We ran r2SCAN on PtRb2S2 (space group Immm) and found that its calculated bandgap energy is 1.50 eV.

We ran r2SCAN on AcNaSbH (space group P-6m2) (+2% uniaxial strain along [0001], other dimensions held) and found that its E_strain is 2.532 meV atom⁻¹ and its uniaxial stress σ (positive in tension) is 1.676 GPa.

When MgPb2S3 (space group P-3m1) is calculated with LDA, the electron band mass is 0.26 mₑ.

We ran PBEsol on GaRu3NbTi (space group Amm2) and found that its mean atomic volume is 14.3 Å^3/atom.